DFT results

| Crystal | Space group | System | Method | Remark | Energy of substitution [eV] |
|---|---|---|---|---|---|
| SrAgBiSe3 | P21/m | Sb substituting for Bi, 1 in 4 | r2SCAN | - | 0.53 |
| GaInAsSb | No. 17 | substitutional Te on the Sb site (TeSb), 1 in 8 | LDA | doubtful: it includes the strain energy of another functional's geometry | -0.01 |
| intermetallic Sr3Zn2Sn2 | No. 12 | substitutional Y on the Sr site (YSr) (12-fold site), 1 in 15 | BEEF-vdW | doubtful: it includes the strain energy of another functional's geometry | 0.35 |
| tin bismuth sulfide (SnBi4S7) | No. 164 | substitutional P on the S site (PS) (site 2 of 4), 1 in 21 | HSE06 | doubtful: it includes the strain energy of another functional's geometry | 1.55 |
| strontium platinum palladium arsenide (SrPtPd2As) | No. 12 | substitutional Mg on the Sr site (MgSr), 1 in 6 | r²SCAN+SOC | doubtful: it includes the strain energy of another functional's geometry | 1.70 |
| Sc2VRh5B2 | P4/mbm | Zr substituting for V, 1 in 4 | SevenNet-l3i5 (machine-learned potential) | - | -0.90 |
| chalcopyrite MgSiAs2 | - | substitutional Rh on the Mg site (RhMg), 1 in 16 | HSE06 | doubtful: it includes the strain energy of another functional's geometry | 1.74 |
| intermetallic Ca3Au4Sn | No. 166 | substitutional Cu on the Au site (CuAu) (14-fold site), 1 in 16 | LDA | doubtful: it includes the strain energy of another functional's geometry | 1.54 |
| yttrium gallium antimonide (YGa2Sb) | No. 123 | substitutional Ge on the Sb site (GeSb), 1 in 8 | PET-MAD-S 1.6 (machine-learned potential) | - | 0.18 |
| intermetallic Ca3Zn4 | No. 12 | substitutional Li on the Zn site (LiZn) (8-fold site), 1 in 20 | HSE06 | - | 0.45 |
| intermetallic Ti4MoBi | No. 12 | substitutional Pb on the Bi site (PbBi), 1 in 6 | r2SCAN | - | 0.10 |
| Pt3Pd13 | Amm2 | Zn substituting for Pd (site 2 of 7), 1 in 26 | r2SCAN | - | -1.54 |
| zirconium iridium arsenide (ZrIrAs) | No. 157 | substitutional Ge on the As site (GeAs) (next to 3 Ir and 6 Zr), 1 in 9 | LDA | doubtful: it includes the strain energy of another functional's geometry | -0.10 |
| intermetallic TiIr2RhAl4 | No. 166 | substitutional In on the Al site (InAl) (8-fold site), 1 in 16 | PET-OMat-S (machine-learned potential) | not the ground state | 1.71 |
| Y4SbAsSe2 | No. 10 | substitutional Sn on the Sb site (SnSb), 1 in 4 | r2SCAN | - | 0.90 |
| In6NP3As2 | Pm | Pb substituting for In (site 2 of 6), 1 in 12 | MACE-MPA-0 (machine-learned potential) | - | 1.08 |
| Mg2ZnWO6 | R3 | Ga substituting for Mg (site 2 of 2), 1 in 8 | r2SCAN | - | 3.47 |
| intermetallic Au2Zn2Al | No. 13 | substitutional Si on the Al site (SiAl), 1 in 6 | HSE06 | - | 1.15 |
| sodium selenide (NaSe2) | No. 122 | substitutional S on the Se site (SSe) (4-fold site), 1 in 32 | r²SCAN+D3(BJ) | - | -0.13 |
| SrCaMnSe3 | Cmcm | Fe substituting for Mn, 1 in 6 | TM | not the ground state; doubtful: it includes the strain energy of another functional's geometry | 0.71 |
| SnPb5S5Se | No. 156 | substitutional Cl on the Se site (ClSe), 1 in 4 | MACE-MPA-0 (machine-learned potential) | - | -0.68 |
| intermetallic MgZr2 | No. 12 | substitutional Sc on the Zr site (ScZr), 1 in 24 | r²SCAN+SOC | doubtful: it includes the strain energy of another functional's geometry | -0.23 |
| manganese tin carbide (Mn3SnC) | No. 221 | substitutional Cl on the C site (ClC), 1 in 7 | PBEsol | - | 3.21 |
| delta3-MoN | - | substitutional Ag on the Mo site (AgMo) (site 1 of 2), 1 in 16 | WC | doubtful: it includes the strain energy of another functional's geometry | 4.46 |